Simulation summary

Compound & Space group & Functional & Shear modulus (Hill average) [GPa] & Young's modulus (Hill average) [GPa] & Poisson's ratio (Hill average) & Longitudinal speed of sound in a polycrystal [km/s] & Transverse speed of sound in a polycrystal [km/s] & Elastic Debye temperature [K] \\
\hline
Nb4CN3 & Amm2 & SevenNet-l3i5 (machine-learned potential) & 170.5 & 433.3 & 0.271 & 8.305 & 4.655 & 688.7 \\